DFT results

| Formula | System | Theory | Remark | Bader charge of C (ground state) [e] | Bader charge of C (with the core hole, counting its charge) [e] | Adsorbate's gain of Bader electrons with the core hole (which overstates the charge transfer) |
|---|---|---|---|---|---|---|
| bare (0001)-oriented ruthenium surface | C atom (in C9H15Pt; bonded to 2 H and C, and to Ru of the surface) of the adsorbed product of the step Pt(MeCp)Me3 → C9H15Pt* + H* (Pt(MeCp)Me3 dissociates at a C-H bond of the ring's methyl), at a coverage of 0.99/nm² | r2SCAN on r2SCAN+rVV10 geometries | the product may have lower forms | -0.16 | -1.14 | 0.74 |